RuMn2Al3 in P4/mmm / r²SCAN / DOS within ~0.2 eV of E_F 0.382 states/eV per atom / DOS spin polarization near E_F -19.76 % / maximum local spin moment 3.050 Bohr magnetons